Simulation summary

When tetragonal ordered NaAuSe$_{0.5}$Te$_{0.5}$ (P4mm) is calculated with PET-OMat-S (machine-learned potential), the lowest Γ-point phonon frequency excluding acoustic modes (imaginary reported as negative) is -65.78 cm^-1. We ran GGA-PBEsol on chalcopyrite magnesium silicon arsenide and found that its lowest Γ-point phonon frequency excluding acoustic modes (imaginary reported as negative) is 71.05 cm^-1. When monoclinic La$_3$LiAu$_2$O$_6$ (C2/m) is calculated with MACE-MPA-0 (machine-learned potential), the lowest Γ-point phonon frequency excluding acoustic modes (imaginary reported as negative) is 43.86 cm^-1. We ran r²SCAN on orthorhombic CsAuSe (Cmcm) (+1.5% biaxial strain in the (001) plane) and found that its lowest Γ-point phonon frequency excluding acoustic modes (imaginary reported as negative) is 11.76 cm^-1. When tetragonal ordered Sc$_{0.5}$In$_{0.5}$N (P4/mmm) (at 6 GPa) is calculated with GGA-PBE, the lowest Γ-point phonon frequency excluding acoustic modes (imaginary reported as negative) is 152.9 cm^-1. We ran GGA-PBE on hexagonal dilithium peroxide (+1.6% uniaxial strain along [11-20]) and found that its lowest Γ-point phonon frequency excluding acoustic modes (imaginary reported as negative) is 124.2 cm^-1, its ⟨ε$_∞$⟩ is 3.155 and its long-wavelength index of refraction (isotropic average) is 1.776. We ran MACE-MPA-0 (machine-learned potential) on C11b TaNi$_2$ (+2.25% biaxial strain in the (100) plane) and found that its lowest Γ-point phonon frequency excluding acoustic modes (imaginary reported as negative) is 135.4 cm^-1. We ran MACE-MPA-0 (machine-learned potential) on monoclinic Pb$_3$Zr$_2$HfO$_9$ (Pm) and found that its lowest Γ-point phonon frequency excluding acoustic modes (imaginary reported as negative) is -64.90 cm^-1. When SiGe (P63/mmc) (+2.4% uniaxial strain along [11-20]) is calculated with LDA, the lowest Γ-point phonon frequency excluding acoustic modes (imaginary reported as negative) is 58.43 cm^-1. We ran GGA-PBEsol on hexagonal Cs$_3$AgO (P6$_3$/mmc) (-2% biaxial strain in the (10-10) plane) and found that its lowest Γ-point phonon frequency excluding acoustic modes (imaginary reported as negative) is 20.87 cm^-1, its ⟨ε$_∞$⟩ is 5.630 and its long-wavelength index of refraction (isotropic average) is 2.373. When InGaAs2 (P3m1) (+1.5% biaxial strain in the (11-20) plane) is calculated with GGA-PBEsol, the lowest Γ-point phonon frequency excluding acoustic modes (imaginary reported as negative) is 45.92 cm^-1. When orthorhombic ordered TiGa$_{0.75}$Al$_{0.25}$ (Pmmm) is calculated with MACE-MPA-0 (machine-learned potential), the lowest Γ-point phonon frequency excluding acoustic modes (imaginary reported as negative) is 104.5 cm^-1.